DFT results

MEAM (force field) predicts that intermetallic Pt<sub>7</sub>Ni<sub>4</sub> (P-1) (-2% (010) biaxial strain) has an elastic strain energy of 10.40 meV atom⁻¹ and an average in-plane stress (tensile positive) of -6.210 GPa.

DFT (r2SCAN) predicts that the strontium hafnium platinum oxide Sr<sub>2</sub>HfPtO<sub>6</sub> (C2/m) (under 5 GPa pressure) has a volume of 13 Å³/atom.